At the r2SCAN molecular dynamics level, one impact of a neutral 5 eV F atom on (100)-oriented Si slab with a 2×1 reconstruction and every dimer atom singly terminated by Cl (incident along the normal, on a line that passes 1.91 Å from Si 1.2 Å below the top and 0.14 Å from Si 2.5 Å below the top, slab at 0 K, depths below the host's highest atom, negative above it) (remark: the total energy wasn't well conserved; one trajectory, not a mean) shows a potential energy change ΔV at 50.4 fs along the trajectory of -2.31 eV, a potential energy change ΔV at 57.8 fs along the trajectory of -1.78 eV, a potential energy change ΔV at 68.1 fs along the trajectory of 2.20 eV, a potential energy change ΔV at 137.7 fs along the trajectory of 2.96 eV, a potential energy change ΔV at 179.2 fs along the trajectory of 1.41 eV and a potential energy change ΔV at 262.7 fs along the trajectory of 0.57 eV.